DFT results

We ran r²SCAN molecular dynamics on the recoil ejection of HfF from the surface of a-HfO$_{2}$ with F (reconstructed) (one trajectory at a recoil energy of 26.12 eV, collective outward-normal kick to HfF including bridging ligands, 4 Hf-O, 2 Hf-F and 1 F-Hf surface bonds, Hf 3.49 Å below the highest atom, 1.19 nm² cell, 0 K, departing species defined as the kicked atoms and any ligands hanging on them, excluding any that split off) (remark: a learned potential made the glass) and found that its sum of the atomic-sphere magnetic moments of the departing fragment at 231.98 fs is 0.00 μ_B, its sum of the atomic-sphere magnetic moments of the departing fragment at 260.64 fs is 0.00 μ_B and its sum of the atomic-sphere magnetic moments of the departing fragment at 292.29 fs is 0.01 μ_B.